DFT results

* Ga3AlP4 in P-43m, Sr on Ga's site, an ordered alloy: DD-RSH-CAM (remark: a charge may not be stable; this method missed its lab check) highest stable defect charge state 1 e
* wurtzite CdS in P63mc, Bi on Cd's site: HSE (remark: a further charge may be stable) highest stable defect charge state 1 e, minimum stable charge state 0.00 e
* Al3As4In in P-43m, tungsten replacing aluminum, chemically ordered alloy: r²SCAN with HSE06 band edges (remark: a further charge may be stable; a charge may not be stable) highest stable defect charge state 2 e
* AlInP2 in P-4m2, carbon replacing aluminum: DD-RSH-CAM (remark: this method missed its lab check) highest stable defect charge state 1 e, minimum stable charge state -1 e
* orthorhombic Sb2Se3, copper at an interstitial site: HSE (remark: a lower state may be missing; a charge may not be stable; this method missed its lab check) highest stable defect charge state 3 e
* Si2CN4 in Aea2, Br on N's site, on the 8b site with 1 C neighbours at a mean 1.21 Å: r²SCAN with HSE06 band edges (remark: a further charge may be stable) highest stable defect charge state 2 e, minimum stable charge state 0.00 e
* MgAl2O4 spinel in Fd-3m, Er on Mg's site: HSE (remark: a further charge may be stable; this method missed its lab check) highest stable defect charge state 1 e, minimum stable charge state 0.00 e
* zinc-blende SZn, phosphorus at an interstitial site: DD-RSH-CAM (remark: a lower state may be missing; a further charge may be stable; this method missed its lab check) highest stable defect charge state 3 e, minimum stable charge state -1 e
* YAl3N4 in Cm, Ba on Al's site, an ordered alloy, on the 2a site with 4 N neighbours at a mean 1.96 Å: DD-RSH-CAM (remark: the carriers may be the host's own; a charge may not be stable; a further charge may be stable; this method missed its lab check) highest stable defect charge state 1 e
* Al7BN8 in Cm, barium replacing aluminum, alloy with ordered site occupancy, 4b crystallographic site with 4 adjacent nitrogen atoms, 1.90 Å away on average: DD-RSH-CAM (remark: a lower state may be missing; this method missed its lab check) highest stable defect charge state 3 e, minimum stable charge state -1 e
* antiferroelectric O3PbZr, iron replacing zirconium: HSE (remark: a charge may not be stable; a further charge may be stable; the carriers may be the host's own; this method missed its lab check) highest stable defect charge state 4 e
* AlAs4In3 in P-43m, silver replacing aluminum, chemically ordered alloy: DD-RSH-CAM highest stable defect charge state 0.00 e, minimum stable charge state -2 e
* Al7GaN8 in Cm, niobium replacing aluminum, alloy with ordered site occupancy, 4b crystallographic site with 4 adjacent nitrogen atoms, 1.89 Å away on average: DD-RSH-CAM highest stable defect charge state 2 e, minimum stable charge state -1 e
* tausonite (O3SrTi), silver replacing strontium: r²SCAN with HSE06 band edges (remark: a further charge may be stable; this method missed its lab check) highest stable defect charge state 3 e, minimum stable charge state -1 e
* HfO4Zr in P21, selenium replacing oxygen, ordered alloy, Wyckoff position 2a, neighbors: 2 Zr + 1 Hf + 1 O, mean distance 2.21 Å: r²SCAN with HSE06 band edges (remark: a further charge may be stable) highest stable defect charge state 4 e, minimum stable charge state 0.00 e
* Al3InP4 in P-43m, rhodium replacing aluminum, chemically ordered alloy: r²SCAN with HSE06 band edges (remark: a charge may not be stable) highest stable defect charge state 2 e
* MgSe2Zn in P-4m2, tungsten replacing zinc, chemically ordered alloy: r²SCAN+rVV10 with HSE06 band edges highest stable defect charge state 2 e, minimum stable charge state -1 e
* Bi3SbTe6 in R-3m, silver at an interstitial site, chemically ordered alloy: HSE (remark: a lower state may be missing; this method missed its lab check) highest stable defect charge state 1 e, minimum stable charge state 0.00 e
* rock-salt PbS, aluminum replacing lead: r²SCAN+rVV10 with HSE06 band edges (remark: this method missed its lab check) highest stable defect charge state 1 e, minimum stable charge state 0.00 e
* hafnon (HfO4Si), iron replacing silicon: HSE (remark: a charge may not be stable; a further charge may be stable; this method missed its lab check) highest stable defect charge state 2 e
* Al2SbAs in P-4m2, C on As's site, an ordered alloy: HSE (remark: not checked against measurements) highest stable defect charge state 0.00 e, minimum stable charge state -1 e
* cuprite (Cu2O), rhenium replacing copper: r²SCAN with HSE06 band edges (remark: a charge may not be stable) highest stable defect charge state 2 e
* Al3GaP4 in P-43m, lithium replacing aluminum, chemically ordered alloy: r²SCAN with HSE06 band edges (remark: a further charge may be stable) highest stable defect charge state 4 e, minimum stable charge state -2 e
* trigonal LiNbO3, rhenium replacing lithium: HSE (remark: a further charge may be stable) highest stable defect charge state 6 e, minimum stable charge state 0.00 e
* Aurivillius-phase Bi2O9SrTa2 in Cmc21, nitrogen replacing oxygen, lattice site of multiplicity 8 and Wyckoff letter b, bonded to 1 Ta, bond lengths averaging 1.89 Å: HSE (remark: a further charge may be stable; not checked against measurements) highest stable defect charge state 5 e, minimum stable charge state -1 e
* 1T-HfS2, iodine replacing sulfur: HSE (remark: a further charge may be stable; this method missed its lab check) highest stable defect charge state 1 e, minimum stable charge state 0.00 e
* α-AlF3 in R-3c, erbium replacing aluminum: r²SCAN with HSE06 band edges highest stable defect charge state 1 e, minimum stable charge state 0.00 e
* rutile TiO2 in P42/mnm, Pb on Ti's site: HSE (remark: a further charge may be stable) highest stable defect charge state 0.00 e, minimum stable charge state -2 e
* Ge4S3Se in P-1, arsenic at an interstitial site, chemically ordered alloy: HSE (remark: a lower state may be missing; a further charge may be stable; this method missed its lab check) highest stable defect charge state 3 e, minimum stable charge state -1 e
* MgSe4Zn3 in P-43m, arsenic at an interstitial site, chemically ordered alloy: DD-RSH-CAM (remark: a lower state may be missing; the guest may have taken a host atom's site; a further charge may be stable; this method missed its lab check) highest stable defect charge state 3 e
* Ga7AlAs8 in F-43m, Re on Al's site, an ordered alloy: r²SCAN with HSE06 band edges highest stable defect charge state 1 e, minimum stable charge state 0.00 e
* CdMg3Te4 in P-43m, chlorine at an interstitial site, chemically ordered alloy: DD-RSH-CAM (remark: a lower state may be missing; a charge may not be stable; a further charge may be stable; the guest may have taken a host atom's site; this method missed its lab check) highest stable defect charge state 2 e